First-principles data

Phosphorus at an interstitial site in titanium disilicide (space group Fddd) (competing low-energy geometry, P_Si plus the kicked-out Si in an off-lattice position, P coordination: 5 Ti + 6 Si, d(P–nearest ideal Si site) = 0.00 Å) was studied in r2SCAN+rVV10 on rescaled r2SCAN geometries (remark: not checked against measurements; the lowest interstitial has a host atom off its site, which may take a high barrier to reach), where its energy relative to the most stable r2SCAN site (P with 5 Ti and 9 Si neighbors, host Si displaced off the lattice sites) excluding zero-point energy equals 0.00 eV.